Task: estimate the r2SCAN+rVV10 with HSE06 band edges result for I4/mmm Ba$_{2}$HfS$_{4}$(001) with a Fm$\bar{3}$m lead selenide (100) overlayer.
Answer: E$_{v}$(PbSe) - E$_{v}$(Ba$_{2}$HfS$_{4}$) 1.23 eV and E$_{c}$(PbSe) - E$_{c}$(Ba$_{2}$HfS$_{4}$) -0.0815 eV

Q: What does r2SCAN+rVV10 with HSE06 band edges give for P4/nmm praseodymium oxybromide (001) with a P4/nmm lead fluorobromide (001) overlayer (remark: 4f levels left out)?
A: The E$_{v}$(PbBrF) - E$_{v}$(PrOBr) is -0.0135 eV and the E$_{c}$(PbBrF) - E$_{c}$(PrOBr) is -2.13 eV.

Q: What does r2SCAN+rVV10 with HSE06 band edges give for Fddd scandium(III) selenide (001) with a P$\bar{3}$m1 magnesium bromide (0001) overlayer?
A: The E$_{v}$(MgBr$_{2}$) - E$_{v}$(Sc$_{2}$Se$_{3}$) is -2.79 eV and the E$_{c}$(MgBr$_{2}$) - E$_{c}$(Sc$_{2}$Se$_{3}$) is 1.42 eV.

Q: What does r2SCAN+rVV10 with HSE06 band edges give for P4$_{2}$/nmc hafnium oxide (100) with an Ia$\bar{3}$ lutetium oxide (110) overlayer?
A: The E$_{v}$(Lu$_{2}$O$_{3}$) - E$_{v}$(HfO$_{2}$) is 0.0830 eV and the E$_{c}$(Lu$_{2}$O$_{3}$) - E$_{c}$(HfO$_{2}$) is -0.505 eV.

Task: estimate the r2SCAN+rVV10 with HSE06 band edges result for F-43m ZnSe(110) on I-42d CuGaSe2(110).
Answer: E$_{v}$(ZnSe) - E$_{v}$(CuGaSe$_{2}$) -0.712 eV and E$_{c}$(ZnSe) - E$_{c}$(CuGaSe$_{2}$) 0.265 eV
When the interface of ZnSe with CuGaSe2 is measured, the valence band offset is 0.6 eV (in size, core-level XPS).

Q: What does r2SCAN+rVV10 with HSE06 band edges give for Pnma distrontium silicide (001) with a Fm$\bar{3}$m strontium sulfide (100) overlayer?
A: The E$_{v}$(SrS) - E$_{v}$(Sr$_{2}$Si) is -2.79 eV and the E$_{c}$(SrS) - E$_{c}$(Sr$_{2}$Si) is -0.169 eV.

Q: What does r2SCAN+rVV10 with HSE06 band edges give for I4$_{1}$/a barium tungstate (101) with a P6$_{3}$mc cadmium selenide (10$\bar{1}$0) overlayer?
A: The E$_{v}$(CdSe) - E$_{v}$(BaWO$_{4}$) is 2.19 eV and the E$_{c}$(CdSe) - E$_{c}$(BaWO$_{4}$) is -2.57 eV.

Task: estimate the r2SCAN+rVV10 with HSE06 band edges result for P42/nmc ZrO2(100) on Ia-3 Lu2O3(110).
Answer: E$_{v}$(ZrO$_{2}$) - E$_{v}$(Lu$_{2}$O$_{3}$) -0.174 eV and E$_{c}$(ZrO$_{2}$) - E$_{c}$(Lu$_{2}$O$_{3}$) -0.198 eV

Task: estimate the r2SCAN+rVV10 with HSE06 band edges result for P63/m Si3N4(0001) on F-43m GaP(111)A, fit 2.
Answer: E$_{v}$(Si$_{3}$N$_{4}$) - E$_{v}$(GaP) -0.407 eV and E$_{c}$(Si$_{3}$N$_{4}$) - E$_{c}$(GaP) 3.17 eV

Task: estimate the r2SCAN+rVV10 with HSE06 band edges result for Cmc2$_{1}$ rubidium trisulfide (110) with a Fm$\bar{3}$m germanium telluride (111) overlayer.
Answer: E$_{v}$(GeTe) - E$_{v}$(Rb$_{2}$S$_{3}$) 0.781 eV and E$_{c}$(GeTe) - E$_{c}$(Rb$_{2}$S$_{3}$) -1.33 eV

Task: estimate the r2SCAN+rVV10 with HSE06 band edges result for I4$_{1}$/a silver pertechnetate (001) with a Pnma barium carbonate (101) overlayer.
Answer: E$_{v}$(BaCO$_{3}$) - E$_{v}$(AgTcO$_{4}$) -0.217 eV and E$_{c}$(BaCO$_{3}$) - E$_{c}$(AgTcO$_{4}$) 3.53 eV

Task: estimate the r2SCAN+rVV10 with HSE06 band edges result for I4$_{1}$/amd indium sulfide (001) with a Fm$\bar{3}$m potassium fluoride (100) overlayer.
Answer: E$_{v}$(KF) - E$_{v}$(In$_{2}$S$_{3}$) -4.39 eV and E$_{c}$(KF) - E$_{c}$(In$_{2}$S$_{3}$) 2.07 eV

Q: What does r2SCAN+rVV10 with HSE06 band edges give for Pnma YAlO3(110) on R-3m CdCl2(0001)?
A: The E$_{v}$(YAlO$_{3}$) - E$_{v}$(CdCl$_{2}$) is 1.47 eV and the E$_{c}$(YAlO$_{3}$) - E$_{c}$(CdCl$_{2}$) is 3.96 eV.

Q: What does r2SCAN+rVV10 with HSE06 band edges give for Fm-3m KH(100) on I-42d CuInSe2(110)?
A: The E$_{v}$(KH) - E$_{v}$(CuInSe$_{2}$) is -1.56 eV and the E$_{c}$(KH) - E$_{c}$(CuInSe$_{2}$) is 2.20 eV.

Q: What does r2SCAN+rVV10 with HSE06 band edges give for Pca2$_{1}$ zirconia(110) with a F$\bar{4}$3m indium phosphide (110) overlayer?
A: The E$_{v}$(InP) - E$_{v}$(ZrO$_{2}$) is 2.54 eV and the E$_{c}$(InP) - E$_{c}$(ZrO$_{2}$) is -1.58 eV.

Q: What does r2SCAN+rVV10 with HSE06 band edges give for F$\bar{4}$3m SiGe(110) with a P4/nmm lanthanum oxyfluoride (001) overlayer, lattice match 2?
A: The E$_{v}$(LaOF) - E$_{v}$(SiGe) is -3.04 eV and the E$_{c}$(LaOF) - E$_{c}$(SiGe) is 2.34 eV.

Task: estimate the r2SCAN+rVV10 with HSE06 band edges result for F$\bar{4}$3m silicon carbide (111)A with a F$\bar{4}$3m boron phosphide (111)B overlayer, lattice match 4.
Answer: E$_{v}$(BP) - E$_{v}$(SiC) 1.26 eV and E$_{c}$(BP) - E$_{c}$(SiC) 0.984 eV

Q: What does r2SCAN+rVV10 with HSE06 band edges give for F$\bar{4}$3m zinc sulfide (110) with a Pnma lanthanum rhodate (100) overlayer?
A: The E$_{v}$(LaRhO$_{3}$) - E$_{v}$(ZnS) is 0.965 eV and the E$_{c}$(LaRhO$_{3}$) - E$_{c}$(ZnS) is -0.292 eV.

Q: What does r2SCAN+rVV10 with HSE06 band edges give for I4$_{1}$/amd yttrium orthovanadate (100) with an I4$_{1}$/amd yttrium phosphate (100) overlayer?
A: The E$_{v}$(YPO$_{4}$) - E$_{v}$(YVO$_{4}$) is 0.0132 eV and the E$_{c}$(YPO$_{4}$) - E$_{c}$(YVO$_{4}$) is 3.43 eV.

Task: estimate the r2SCAN+rVV10 with HSE06 band edges result for R$\bar{3}$m bismuth telluride (0001) with a Fm$\bar{3}$m sodium chloride (100) overlayer.
Answer: E$_{v}$(NaCl) - E$_{v}$(Bi$_{2}$Te$_{3}$) -2.18 eV and E$_{c}$(NaCl) - E$_{c}$(Bi$_{2}$Te$_{3}$) 4.24 eV

Task: estimate the r2SCAN+rVV10 with HSE06 band edges result for I$\bar{4}$2d silver gallium selenide (101) with a F$\bar{4}$3m cadmium selenide (110) overlayer.
Answer: E$_{v}$(CdSe) - E$_{v}$(AgGaSe$_{2}$) -0.140 eV and E$_{c}$(CdSe) - E$_{c}$(AgGaSe$_{2}$) -0.139 eV

Task: estimate the r2SCAN+rVV10 with HSE06 band edges result for Pna2$_{1}$ zinc germanium nitride (100) with a P6$_{3}$mc gallium nitride (10$\bar{1}$0) overlayer.
Answer: E$_{v}$(GaN) - E$_{v}$(ZnGeN$_{2}$) 0.0851 eV and E$_{c}$(GaN) - E$_{c}$(ZnGeN$_{2}$) 0.0201 eV
When the interface of GaN with ZnGeN2 is measured, the valence band offset is 1.55 eV (ZnGeN2's edge is the higher, film, average of Zn 3d and Ge 3d results, XPS).

Task: estimate the r2SCAN+rVV10 with HSE06 band edges result for R-3c AlF3(10-11) on Pm-3m CsHgF3(100), fit 2.
Answer: E$_{v}$(AlF$_{3}$) - E$_{v}$(CsHgF$_{3}$) -3.69 eV and E$_{c}$(AlF$_{3}$) - E$_{c}$(CsHgF$_{3}$) 4.72 eV

Q: What does r2SCAN+rVV10 with HSE06 band edges give for R$\bar{3}$m cadmium cyanamide (11$\bar{2}$0) with a P6$_{3}$mc zinc oxide (11$\bar{2}$0) overlayer?
A: The E$_{v}$(ZnO) - E$_{v}$(CdCN$_{2}$) is -0.139 eV and the E$_{c}$(ZnO) - E$_{c}$(CdCN$_{2}$) is -1.21 eV.

Task: estimate the r2SCAN+rVV10 with HSE06 band edges result for F$\bar{4}$3m aluminum phosphide (110) with a F$\bar{4}$3m zinc sulfide (110) overlayer.
Answer: E$_{v}$(ZnS) - E$_{v}$(AlP) -0.637 eV and E$_{c}$(ZnS) - E$_{c}$(AlP) 0.502 eV

Task: estimate the r2SCAN+rVV10 with HSE06 band edges result for Pna2$_{1}$ bismuth indate (100) with a Pnma strontium stannate (001) overlayer.
Answer: E$_{v}$(SrSnO$_{3}$) - E$_{v}$(BiInO$_{3}$) -0.921 eV and E$_{c}$(SrSnO$_{3}$) - E$_{c}$(BiInO$_{3}$) -1.19 eV

Q: What does r2SCAN+rVV10 with HSE06 band edges give for P4$_{2}$/nmc hafnium oxide (101) with a P$\bar{3}$m1 zirconium disulfide (0001) overlayer?
A: The E$_{v}$(ZrS$_{2}$) - E$_{v}$(HfO$_{2}$) is 0.962 eV and the E$_{c}$(ZrS$_{2}$) - E$_{c}$(HfO$_{2}$) is -3.67 eV.

Q: What does r2SCAN+rVV10 with HSE06 band edges give for Cc copper germanium sulfide (010) with a F$\bar{4}$3m aluminum phosphide (110) overlayer?
A: The E$_{v}$(AlP) - E$_{v}$(Cu$_{2}$GeS$_{3}$) is -0.756 eV and the E$_{c}$(AlP) - E$_{c}$(Cu$_{2}$GeS$_{3}$) is 0.279 eV.

Q: What does r2SCAN+rVV10 with HSE06 band edges give for F-43m TiCoSb(110) on F-43m NbFeSb(110)?
A: The E$_{v}$(TiCoSb) - E$_{v}$(NbFeSb) is -0.0964 eV and the E$_{c}$(TiCoSb) - E$_{c}$(NbFeSb) is 0.0477 eV.

Q: What does r2SCAN+rVV10 with HSE06 band edges give for P3121 GaPO4(10-10) on R-3c Ga2O3(01-12), fit 2?
A: The E$_{v}$(GaPO$_{4}$) - E$_{v}$(Ga$_{2}$O$_{3}$) is -2.19 eV and the E$_{c}$(GaPO$_{4}$) - E$_{c}$(Ga$_{2}$O$_{3}$) is -0.114 eV.

Task: estimate the r2SCAN+rVV10 with HSE06 band edges result for R$\bar{3}$c lanthanum aluminate (10$\bar{1}$4) with a Pnma lanthanum chromite (001) overlayer.
Answer: E$_{v}$(LaCrO$_{3}$) - E$_{v}$(LaAlO$_{3}$) 0.865 eV and E$_{c}$(LaCrO$_{3}$) - E$_{c}$(LaAlO$_{3}$) 0.0283 eV

Q: What does r2SCAN+rVV10 with HSE06 band edges give for R$\bar{3}$m cuprous chromite (1$\bar{1}$02) with a Fm$\bar{3}$m barium fluoride (110) overlayer?
A: The E$_{v}$(BaF$_{2}$) - E$_{v}$(CuCrO$_{2}$) is -3.26 eV and the E$_{c}$(BaF$_{2}$) - E$_{c}$(CuCrO$_{2}$) is 2.31 eV.